Computed values

Task: estimate the transition-state theory with Eckart tunneling on PBE0-D3(BJ)//ωB97X-D3(BJ) result for the reaction of TaCl₅ with N₂H₄ to form Ta(NH₂NH)Cl₄ and HCl in the gas phase (remark: the same calculation in ωB97M-V missed its lab check on rates; overstated, as the saddle lies below the reactants).
Answer: log10 of the rate constant in cm³ molecule⁻¹ s⁻¹ (100 °C, high-pressure limit) -14.0, log10 of the rate constant in cm³ molecule⁻¹ s⁻¹ (200 °C, high-pressure limit) -14.3, log10 of the rate constant in cm³ molecule⁻¹ s⁻¹ (300 °C, high-pressure limit) -14.4 and log10 of the rate constant in cm³ molecule⁻¹ s⁻¹ (400 °C, high-pressure limit) -14.5

Q: What does transition-state theory with Eckart tunneling on PBE0-D3(BJ)//ωB97X-D3(BJ) give for the gas-phase metathesis of Zn(CH₃)₂ with SiH₃N(CH₃)₂ to form Zn(N(CH₃)₂)(CH₃) and SiH₃CH₃ (remark: not checked against measurements)?
A: The log10 of the rate constant in cm³ molecule⁻¹ s⁻¹ (100 °C, high-pressure limit) is -26.2, the log10 of the rate constant in cm³ molecule⁻¹ s⁻¹ (200 °C, high-pressure limit) is -23.8, the log10 of the rate constant in cm³ molecule⁻¹ s⁻¹ (300 °C, high-pressure limit) is -22.3 and the log10 of the rate constant in cm³ molecule⁻¹ s⁻¹ (400 °C, high-pressure limit) is -21.2.

Task: estimate the transition-state theory with Eckart tunneling on PBE0-D3(BJ)//ωB97X-D3(BJ) result for the gas-phase ligand exchange TiCl4 + SiH2I2 → TiCl3I + SiH2ClI (remark: not checked against measurements).
Answer: log10 of the rate constant in cm³ molecule⁻¹ s⁻¹ (100 °C, high-pressure limit) -27.7, log10 of the rate constant in cm³ molecule⁻¹ s⁻¹ (200 °C, high-pressure limit) -25.0, log10 of the rate constant in cm³ molecule⁻¹ s⁻¹ (300 °C, high-pressure limit) -23.2 and log10 of the rate constant in cm³ molecule⁻¹ s⁻¹ (400 °C, high-pressure limit) -21.9

Task: estimate the transition-state theory with Eckart tunneling on PW6B95-D3(BJ)//ωB97X-D3(BJ) result for the gas-phase ligand exchange MoH2Cp2 + AlH3 → MoH3Cp + AlH2Cp (remark: not checked against measurements; in ωB97M-V at 300 °C it's limited by the products' separation, so only an upper bound; needs a change of spin, so may be far slower).
Answer: log10 of the rate constant in cm³ molecule⁻¹ s⁻¹ (100 °C, triplet path, high-pressure limit) -39.3, log10 of the rate constant in cm³ molecule⁻¹ s⁻¹ (200 °C, triplet path, high-pressure limit) -31.9, log10 of the rate constant in cm³ molecule⁻¹ s⁻¹ (300 °C, triplet path, high-pressure limit) -27.2 and log10 of the rate constant in cm³ molecule⁻¹ s⁻¹ (400 °C, triplet path, high-pressure limit) -23.8

Task: estimate the transition-state theory with Eckart tunneling on PW6B95-D3(BJ)//ωB97X-D3(BJ) result for the gas-phase ligand exchange Rh(acac)(cod) + BH3 → RhH(cod) + BH2OC(CH3)(CHC(CH3)(O)) (acac: acetylacetonate, cod: 1,5-cyclooctadiene) (remark: not checked against measurements; a lower saddle may exist; overstated, as the saddle lies below the reactants).
Answer: log10 of the rate constant in cm³ molecule⁻¹ s⁻¹ (100 °C, high-pressure limit) -12.4, log10 of the rate constant in cm³ molecule⁻¹ s⁻¹ (200 °C, high-pressure limit) -12.7, log10 of the rate constant in cm³ molecule⁻¹ s⁻¹ (300 °C, high-pressure limit) -12.8 and log10 of the rate constant in cm³ molecule⁻¹ s⁻¹ (400 °C, high-pressure limit) -12.9

Q: What does transition-state theory with Eckart tunneling on CCSD(T)//ωB97X-D3(BJ) give for the gas-phase protolysis NbF5 + (CH3)2NNH2 → Nb(CH3N(CH3)NH)F4 + HF (remark: the same calculation in ωB97M-V missed its lab check on rates; the pair may be trapped as a complex; its basis overbinds saddles with such heavy atoms, so the barrier is probably too low)?
A: The log10 of the rate constant in cm³ molecule⁻¹ s⁻¹ (100 °C, high-pressure limit) is -14.2, the log10 of the rate constant in cm³ molecule⁻¹ s⁻¹ (200 °C, high-pressure limit) is -14.4, the log10 of the rate constant in cm³ molecule⁻¹ s⁻¹ (300 °C, high-pressure limit) is -14.5 and the log10 of the rate constant in cm³ molecule⁻¹ s⁻¹ (400 °C, high-pressure limit) is -14.5.

Task: estimate the transition-state theory with Eckart tunneling on r2SCAN-D4//ωB97X-D3(BJ) result for the bimolecular gas-phase exchange NbF₅ + Si₂H₆ → NbHF₄ + SiH₃SiH₂F (remark: not checked against measurements).
Answer: log10 of the rate constant in cm³ molecule⁻¹ s⁻¹ (100 °C, high-pressure limit) -24.4, log10 of the rate constant in cm³ molecule⁻¹ s⁻¹ (200 °C, high-pressure limit) -22.2, log10 of the rate constant in cm³ molecule⁻¹ s⁻¹ (300 °C, high-pressure limit) -20.8 and log10 of the rate constant in cm³ molecule⁻¹ s⁻¹ (400 °C, high-pressure limit) -19.7

Q: What does transition-state theory with Eckart tunneling on PBE0-D3(BJ)//ωB97X-D3(BJ) give for the gas-phase silylation WBr5 + Si2H6 → W(SiH3)Br4 + SiH3Br (remark: not checked against measurements; strong spin-orbit coupling is left out)?
A: The log10 of the rate constant in cm³ molecule⁻¹ s⁻¹ (100 °C, high-pressure limit) is -30.6, the log10 of the rate constant in cm³ molecule⁻¹ s⁻¹ (200 °C, high-pressure limit) is -27.5, the log10 of the rate constant in cm³ molecule⁻¹ s⁻¹ (300 °C, high-pressure limit) is -25.4 and the log10 of the rate constant in cm³ molecule⁻¹ s⁻¹ (400 °C, high-pressure limit) is -23.9.

Task: estimate the transition-state theory with Eckart tunneling on PBE0-D3(BJ)//ωB97X-D3(BJ) result for the gas-phase reaction Ru(dmpd)2 + Si(OH)4 → Ru(OSi(OH)3)(dmpd) + Hdmpd (second reactant: a molecular model of a silanol, in a model with no Si-H; surface modeled: silica; Hdmpd: 2,4-dimethyl-1,3-pentadiene, dmpd: 2,4-dimethylpentadienyl) (remark: not checked against measurements; part of the path wasn't followed, so the barrier may be higher).
Answer: log10 of the rate constant in cm³ molecule⁻¹ s⁻¹ (100 °C, high-pressure limit) -23.6, log10 of the rate constant in cm³ molecule⁻¹ s⁻¹ (200 °C, high-pressure limit) -21.2, log10 of the rate constant in cm³ molecule⁻¹ s⁻¹ (300 °C, high-pressure limit) -20.2 and log10 of the rate constant in cm³ molecule⁻¹ s⁻¹ (400 °C, high-pressure limit) -19.5

Q: What does transition-state theory with Eckart tunneling on PW6B95-D3(BJ)//ωB97X-D3(BJ) give for the gas-phase protolysis InCl3 + HCOOH → In(HCOO)Cl2 + HCl (remark: the same calculation in ωB97M-V missed its lab check on rates; overstated, as the saddle lies below the reactants)?
A: The log10 of the rate constant in cm³ molecule⁻¹ s⁻¹ (100 °C, high-pressure limit) is -14.3, the log10 of the rate constant in cm³ molecule⁻¹ s⁻¹ (200 °C, high-pressure limit) is -14.2, the log10 of the rate constant in cm³ molecule⁻¹ s⁻¹ (300 °C, high-pressure limit) is -14.2 and the log10 of the rate constant in cm³ molecule⁻¹ s⁻¹ (400 °C, high-pressure limit) is -14.1.

Task: estimate the transition-state theory with Eckart tunneling on r2SCAN-D4//ωB97X-D3(BJ) result for the reaction of TiBr₄ with Si₂H₆ to form Ti(SiH₃)Br₃ and SiH₃Br in the gas phase (remark: not checked against measurements).
Answer: log10 of the rate constant in cm³ molecule⁻¹ s⁻¹ (100 °C, high-pressure limit) -38.3, log10 of the rate constant in cm³ molecule⁻¹ s⁻¹ (200 °C, high-pressure limit) -33.2, log10 of the rate constant in cm³ molecule⁻¹ s⁻¹ (300 °C, high-pressure limit) -29.9 and log10 of the rate constant in cm³ molecule⁻¹ s⁻¹ (400 °C, high-pressure limit) -27.5

Q: What does transition-state theory with Eckart tunneling on CCSD(T)//ωB97X-D3(BJ) give for the gas-phase addition reaction of WOF₄ with HCl giving W(OH)ClF₄ (remark: not checked against measurements; may be far slower at low pressure; its basis overbinds saddles with such heavy atoms, so the barrier is probably too low)?
A: The log10 of the rate constant in cm³ molecule⁻¹ s⁻¹ (100 °C, high-pressure limit) is -26.1, the log10 of the rate constant in cm³ molecule⁻¹ s⁻¹ (200 °C, high-pressure limit) is -23.4, the log10 of the rate constant in cm³ molecule⁻¹ s⁻¹ (300 °C, high-pressure limit) is -21.6 and the log10 of the rate constant in cm³ molecule⁻¹ s⁻¹ (400 °C, high-pressure limit) is -20.3.